compound, space group, method, distance to the next valence band [eV]
sodium lithium lead bromide NaLiPb₂Br₆, "R3, rhombohedral", r2SCAN+rVV10, 0.25
Al2 S14 Si1 Y6, "P3, trigonal", r²SCAN, 0.00
AgPb2IBr4, C2/m, r2SCAN+rVV10, 0.02
CsNaMgO2, C2/c, r²SCAN, 0.00